Cs2CrTiS4 (Fddd) / r²SCAN+rVV10 shifted to the HSE06 gap / na(589 nm) 2.30 / nb(589 nm) 1.87 / refractive index n in the crystallographic c direction at λ = 589 nm 2.28
AuCsSe3 (C2/c) / r²SCAN+rVV10 shifted to the HSE06 gap / principal index of refraction at λ = 589 nm with vibration direction 25° from c 2.84 / nb(589 nm) 3.12 / refractive index for 589 nm light polarised at an angle of 47° to the a-axis 3.52
RbSb2(PO4)(SO4)2 (P-1) / r²SCAN shifted to the HSE06 gap / real part of the refractive index at 589 nm with the electric field 21° off the b axis 1.72 / refractive index for 589 nm light polarised at an angle of 19° to the a-axis 1.80 / principal index of refraction at λ = 589 nm with vibration direction 21° from c 1.80
Ca2Rb3Br3Cl4 (Immm) / r²SCAN+rVV10 shifted to the HSE06 gap / na(589 nm) 1.65 / nb(589 nm) 1.66 / refractive index n in the crystallographic c direction at λ = 589 nm 1.66
Ag2CsF6 (R-3) / r²SCAN shifted to the HSE06 gap / refractive index perpendicular to the c axis at 589 nm 1.15 / refractive index n in the crystallographic c direction at λ = 589 nm 0.00
Au2Se3O10 (Cmc21) / r²SCAN+rVV10 shifted to the HSE06 gap / na(589 nm) 2.09 / nb(589 nm) 2.30 / refractive index n in the crystallographic c direction at λ = 589 nm 2.04
Ga2AtBr (C2/m) / r²SCAN+rVV10 shifted to the HSE06 gap / nb(589 nm) 2.23 / principal index of refraction at λ = 589 nm with vibration direction 10° from c 2.53 / 589 nm index of refraction with vibration direction approximately normal to (100) 2.59
Al2HgCsCl8 (R-3) / r²SCAN+rVV10 shifted to the HSE06 gap / refractive index perpendicular to the c axis at 589 nm 1.78 / refractive index n in the crystallographic c direction at λ = 589 nm 1.77
Sc2GeS4 (Pnma) / r²SCAN shifted to the HSE06 gap / na(589 nm) 3.06 / nb(589 nm) 3.20 / refractive index n in the crystallographic c direction at λ = 589 nm 3.12
Nb2Sr3Li6O11 (Pmma) / r²SCAN shifted to the HSE06 gap / na(589 nm) 1.94 / nb(589 nm) 1.91 / refractive index n in the crystallographic c direction at λ = 589 nm 1.95
SrCaI4 (P2/m) / r²SCAN+rVV10 shifted to the HSE06 gap / na(589 nm) 1.94 / nb(589 nm) 1.96 / refractive index n in the crystallographic c direction at λ = 589 nm 1.96
SnMnCa (P4/nmm) / r²SCAN shifted to the HSE06 gap / refractive index perpendicular to the c axis at 589 nm 4.30 / refractive index n in the crystallographic c direction at λ = 589 nm 4.20
MnLi2SiO4 (Pnma) / r²SCAN+U shifted to the HSE06 gap / na(589 nm) 1.68 / nb(589 nm) 1.69 / refractive index n in the crystallographic c direction at λ = 589 nm 1.70
Zn2LiK3H8 (P-3m1) / r²SCAN shifted to the HSE06 gap / refractive index perpendicular to the c axis at 589 nm 1.78 / refractive index n in the crystallographic c direction at λ = 589 nm 1.77
Fe2SiO4 (R-3) / r²SCAN+U shifted to the HSE06 gap / refractive index perpendicular to the c axis at 589 nm 1.99 / refractive index n in the crystallographic c direction at λ = 589 nm 1.96; vs measured: Fe2SiO4 (fayalite, Pnma): refractive index = 1.88 (at 589 nm, mean of principal indices), refractive index = 1.86 (at 589 nm, anisotropic crystal)
ScLi3Se3 (R-3) / r²SCAN shifted to the HSE06 gap / refractive index perpendicular to the c axis at 589 nm 2.48 / refractive index n in the crystallographic c direction at λ = 589 nm 2.50
PbLi2SiSeS3 (Cm) / r²SCAN shifted to the HSE06 gap + spin-orbit coupling / refractive index for 589 nm light polarised at an angle of 27° to the a-axis 3.01 / nb(589 nm) 3.03 / principal index of refraction at λ = 589 nm with vibration direction 12° from c 3.44
Rb2BaZn2O4 (C2/m) / r²SCAN shifted to the HSE06 gap / refractive index for 589 nm light polarised at an angle of 14° to the a-axis 1.80 / nb(589 nm) 1.84 / principal index of refraction at λ = 589 nm with vibration direction 56° from c 1.88
Nd3NiGaS7 (P63) / r²SCAN shifted to the HSE06 gap / refractive index perpendicular to the c axis at 589 nm 2.60 / refractive index n in the crystallographic c direction at λ = 589 nm 2.65
Sr18Ni13O42 (P1) / r²SCAN+U shifted to the HSE06 gap / real part of the refractive index at 589 nm with the electric field 52° off the b axis 2.36 / refractive index for 589 nm light polarised at an angle of 22° to the a-axis 2.36 / RI (λ = 589 nm, ⊥ ab plane) 2.61
Pd2SrF8 (C2/m) / r²SCAN shifted to the HSE06 gap / n(589 nm) for E ⊥ bc 1.72 / nb(589 nm) 1.77 / refractive index n in the crystallographic c direction at λ = 589 nm 2.44
SnLi2N2 (P-3m1) / r²SCAN shifted to the HSE06 gap / refractive index perpendicular to the c axis at 589 nm 2.46 / refractive index n in the crystallographic c direction at λ = 589 nm 2.35
RhPS4 (P-1) / r²SCAN+rVV10 shifted to the HSE06 gap / real part of the refractive index at 589 nm with the electric field 40° off the b axis 2.49 / principal index of refraction at λ = 589 nm with vibration direction 44° from c 3.32 / 589 nm index of refraction with vibration direction approximately normal to (100) 3.51
Rb3SBr (Pnma) / r²SCAN+rVV10 shifted to the HSE06 gap / na(589 nm) 1.82 / nb(589 nm) 1.79 / refractive index n in the crystallographic c direction at λ = 589 nm 1.82